Si DB backed by three O atoms near the Si(001)/SiO2 interface, 3.1 Å into the amorphous SiO2 from interface 1, total charge 0, reaction: Si• + HF → Si-F + H / HSE06 (remark: one path at one site in one model; the products have a lower arrangement; not checked against measurements) / final-state energy relative to the isolated neutral dangling bond and gas-phase HF -1.05 eV